Compound, Space group, System, Functional, Remark, Result
YPt2B, P3212, "Pt-site Ni, 1 in 18", r²SCAN, -, substitution energy 1.22 eV
IrRuO4, P21/c, -, MACE-MPA-0 (machine-learned potential), -, transverse speed of sound in a polycrystal 3.482 km/s; elastic Debye temperature 536.2 K
TaW4S9Te, R3m, "neutral F interstitial, 45-atom cell", HSE06, "doubtful: the cells may differ in a second way, such as a distortion that only some of them made, so their differences needn't come from the stated change", density of states within about 0.4 eV of the Fermi level 0.171 states/eV per atom
CaCrNiP2, F222, -, r²SCAN, -, computed band gap 0.00 eV
YTaAl (100), P4/nmm, 6.1 Å film, HSE06, -, computed band gap 0.00 eV
La5AgIn4, P4/mmm, "(110) surface, 5.2 Å film", r²SCAN, -, mean distance to the nearest neighbour 3.258 Å; distance between the film's outermost nuclei 3.535 Å; shortest distance between two atoms 3.053 Å
Y6RhZn5, Cmmm, "(010) surface, 14.8 Å film", r²SCAN, -, work function 3.55 eV
ZrTi2MoZn2, Cmmm, -, PBEsol, -, bulk modulus 131 GPa
Zr2Ni2Ag (101), P4/mbm, 8.9 Å film, HSE06, -, density of states within about 0.2 eV of the Fermi level 0.593 states/eV per atom
NbW2MoS8, Pmm2, "neutral vacancy on the S sublattice (site 3 of 4), 24-atom cell", r²SCAN+D3(BJ), -, density of states within about 0.4 eV of the Fermi level 0.168 states/eV per atom
La3Pd5Si, C2/m, "Pt substituting for Pd (12-fold site), 1 in 20", HSE06, -, density of states within about 0.4 eV of the Fermi level 0.394 states/eV per atom
Pb4CdS3Se2 (11-20), R3m, 4.2 Å film, r²SCAN+rVV10+SOC, doubtful: it includes the strain energy of another functional's geometry, surface energy 0.30 J/m2
Tl2InTiCl6, R-3, "Cl-site Br, 1 in 18", HISS, doubtful, computed widest gap near the Fermi level 3.460 eV
PbSnS2 (010), C2/m, 4.1 Å film, LDA, -, ionization energy 5.01 eV
Fe5O8 (100), C2/m, 4.8 Å film, HSE12s, -, net magnetic moment 1.08 μB/atom
In5GaTeSe5, Cm, -, HSE06+D3, -, volume 30.4 Å³/atom